First-principles data

PET-MAD-S 1.6 (machine-learned potential) gives CdHg₅Mg₄Te₁₀ (C2, #5) a transverse speed of sound in a polycrystal of 1.340 km/s and an elastic Debye temperature of 137.9 K.

DFT-r2SCAN gives a Ta atom occupying a Cu lattice site (TaCu) in rhombohedral CuLaO₃ (1 in every 8 substituted) a lattice constant a of 5.546 Å, a lattice constant c of 13.32 Å, a mean distance from the doped site to its 6 nearest neighbours of 1.962 Å and a change in volume per atom of 3.378 %.

MACE-MPA-0 (machine-learned potential) gives an O atom occupying a C lattice site (OC) (site 1 of 2) in C₂GeSi₁₁ (R3m, #160) (1 in every 6 substituted) (remark: doubtful) a substitution energy of -3.57 eV.

HSEsol gives a neutral vacant As site (VAs) (site 1 of 2) in AsB₃N₂ (P3m1, #156) (48-atom simulation cell) a density of states within about 0.4 eV of the Fermi level of 0.048 states/eV per atom.

DFT-r2SCAN predicts that Li substituting for Fe in B2 CoFe (Pm-3m) (1 in 16) has a substitution energy of 0.70 eV.

DFT-HSE06 predicts that a neutral Se-on-Te antisite defect (SeTe) (site 2 of 3) in Ga₄Se₃Te₃ (Cm, #8) (pure-element reservoirs, 30-atom supercell) (remark: doubtful: it includes the strain energy of another functional's geometry) has a formation energy of -0.44 eV.

DFT-HSE06 gives Pt substituting for Zn (site 2 of 2) in ZnAs2 (P21/c) (1 in 8) (remark: doubtful: it includes the strain energy of another functional's geometry) a substitution energy of 0.70 eV.

SCAN+rVV10 gives cubic Al₃Ti a density of states within about 0.4 eV of the Fermi level of 0.525 states/eV per atom.

DFT-HSE06 predicts that GaRuSr₂ (R3m, #160) has a volume of 33.0 Å³ per atom.

DFT-HSE06 predicts that the (100) surface of MnCo4Ni4 (I4/mmm) (7.4 Å film) has a net magnetic moment of 1.66 μB per atom.

DFT-HSE06 predicts that a (0001)-oriented surface of In₃ScZr₃ (P6₃/m, #176) (thickness t = 7.3 Å) has a work function of 4.09 eV.

DFT-HSE06 predicts that Co₅TaV₂ (I4/mmm, #139) (remark: doubtful: it includes the strain energy of another functional's geometry) has a formation energy of 0.26 eV per atom.